Computed values

## RhAs3 [Im-3]
HSE06 + spin-orbit coupling results
undoped carriers of each sign (300 K): 7.9e+17 per cm³
undoped carriers of each sign (600 K): 5.3e+18 per cm³
undoped carriers of each sign (900 K): 1.5e+19 per cm³